Computed values

We ran rev-vdW-DF2 on C–H bond cleavage in adsorbed cyclopentadienyl to give cyclo[CCHCHCHCH]* + H* on Ni/Si-terminated NiSi(111) and found that its transition-state C–H bond length for the bond being broken is 1.87 angstrom, its abs(ν_imag) at the TS, rigid slab is 622 1/cm, its net Bader charge of the adsorbate at the transition state is -1.80 e and its change in forward activation energy on including zero-point energy is -0.17 eV.
We ran r2SCAN+SOC on Bi2Ir2O7 (space group Fd-3m) (r2SCAN structure) and found that its Sharvin conductance per unit area through the (001) plane is 0.215 ×10¹⁵ S/m², its Sharvin conductance per unit area through the (110) plane is 0.229 ×10¹⁵ S/m² and its Sharvin conductance per unit area through the (111) plane is 0.236 ×10¹⁵ S/m².
We ran harmonic transition-state theory on optB88-vdW//rev-vdW-DF2 on HCOO* → HCO* + O* on Ir(211) (remark: the same calculation in rev-vdW-DF2 missed its lab check on barriers) and found that its 200 °C forward rate constant, log10(k/s⁻¹) is -1.8, its 300 °C forward rate constant, log10(k/s⁻¹) is 0.7, its 400 °C forward rate constant, log10(k/s⁻¹) is 2.4 and its log10 of the reverse rate coefficient in s⁻¹ per surface site at 300 °C, for unit coverages of the reacting species is 0.4.
When the gas-phase abstraction Ta((CH3)3CN)(N(CH3)2)3 + H → Ta((CH3)3CN)(CH3NCH2)(N(CH3)2)2 + H2 is calculated with ωB97X-D3(BJ), the entropy of reaction at 298 K and 1 bar is 36.4 J/(mol K) and the vibrational zero-point term in ΔrH is -10.8 kJ mol⁻¹.